DFT results

InSbS4 (space group P2/m), -1.5% uniaxial strain along [010], other dimensions held; r²SCAN+D3(BJ) (remark: without LO-TO splitting); highest zone-center phonon: 350 cm-1
rhombohedral TiNiSi₄ (space group #166); DFT-LDA; elastic constant C33: 319.2 GPa; elastic constant C44: 112.2 GPa; Poisson's ratio (Hill average): 0.258; longitudinal speed of sound in a polycrystal: 7.832 km/s; transverse speed of sound in a polycrystal: 4.476 km/s; elastic Debye temperature: 613.5 K
orthorhombic MgCaZn₃O₅ (space group #44); r²SCAN; lowest optical phonon at the zone centre (negative if imaginary): 69.64 cm⁻¹; mean electronic relative permittivity: 3.723; long-wavelength refractive index (mean over directions): 1.929
tetragonal LuCuIn₃ (space group #107); PET-MAD-S 1.6 (machine-learned potential); formation energy: -0.2 eV/atom